Simulation summary

rMS-RPBEl gives a (010) film of La₆AgIn₅ intermetallic (around 8 Å thick, {110} surface in the parent cubic setting, substitutional Sn on the outermost In sites) a work function of 3.21 eV.

PBEsol predicts that ordered Ba₀.₂Sr₀.₈O in C2/m has a bulk modulus of 89 GPa.

r²SCAN predicts that Sᵢ⁰ in Zn₇S₅SeTe in R3m (vs. pure elements, 42 atoms/cell) has a formation energy of 1.26 eV.

vdW-DF2 predicts that the (112̄0) surface plane of magnesium cadmium zinc telluride MgCdZn₃Te₅ in R3m (thickness t = 8.8 Å) has an electron affinity of 4.01 eV.

TM predicts that the (001) surface plane of niobium cobalt silicide NbCoSi in P4/nmm (thickness t = 6.2 Å) has a surface energy of 2.81 J/m2.

PBEsol predicts that Sc_Ag⁰ (site 2 of 3) in Sc₆IrAg₅ intermetallic in C2/m (36 atoms per supercell) has a density of states within about 0.4 eV of the Fermi level of 0.944 states/eV per atom.

LDA predicts that the (100) surface plane of SrLi₂AsH in Cmcm (thickness t = 6.3 Å) (remark: doubtful: it includes the strain energy of another functional's geometry) has a surface energy of 0.80 J/m2.

HSE06+D3(BJ) predicts that a sheet of yttrium bromide YBr₃ in R3̄ (1L nanosheet) has a calculated smallest direct gap of 5.340 eV.

OFR2 predicts that NbAl₂W₁₂ intermetallic in I4/m has a density of states within about 0.4 eV of the Fermi level of 0.525 states/eV per atom.

r²SCAN+SOC predicts that the (010) surface plane of CaPtAl intermetallic in Pbcm (thickness t = 3.8 Å) (remark: doubtful) has a work function of 3.34 eV.

PBEsol+DMFT gives the (110) surface plane of Ta₂MoFe intermetallic in Fm3̄m (thickness t = 4.4 Å) a largest lasting moment of a d shell in the paramagnet of 0.391 μB, a largest instantaneous moment of a d shell of 1.835 μB and a mass enhancement of the quasiparticles of 1.236.

HSE06 gives Ti4Pt4AlInSb2 in I-4 a calculated band gap of 1.38 eV.

HSEsol predicts that Hf_Y in yttrium rhodium platinum boride YRh₂PtB in P2/m (substituted fraction x = 1/6) has a density of states within about 0.4 eV of the Fermi level of 0.254 states/eV per atom.

BEEF-vdW predicts that WFe₅Al₄ intermetallic in P4/mmm has a density of states within about 0.2 eV of the Fermi level of 0.938 states/eV per atom, a spin polarisation near the Fermi level of -57.09 % and a largest spin moment on one atom of 0.810 μB.

r²SCAN+rVV10 predicts that Ti5NiGa4 in P4/mmm has a volume of 14.8 Å³/atom.

r²SCAN predicts that the (001) surface plane of nickel niobium oxide NiNbO₄ in C2/m (thickness t = 12.2 Å) has a density of states within about 0.2 eV of the Fermi level of 0.128 states/eV per atom, a spin polarisation near the Fermi level of 93.25 % and a largest spin moment on one atom of 1.200 μB.